Computed values

formula & symmetry & system & functional & result \\
\hline
GdAsTe & Pnma, No. 62 & face: (0 0 1) & r2SCAN+rVV10 & surface energy of the lowest termination of (001) 0.86 J/m² \\
AgZn2GaSe4 & I-42m, No. 121 & - & r2SCAN+rVV10 & surface energy of the lowest termination of (001) 0.564 J/m² \\
zinc polonide (ZnPo) & F-43m, No. 216 & - & r2SCAN+rVV10 & surface energy of the lowest termination of (001) 0.435 J/m² \\
chalcopyrite copper aluminum selenide & - & - & r2SCAN+rVV10 & surface energy of the lowest termination of (001) 0.71 J/m²; work function of the lowest termination of (001) 5.26 eV \\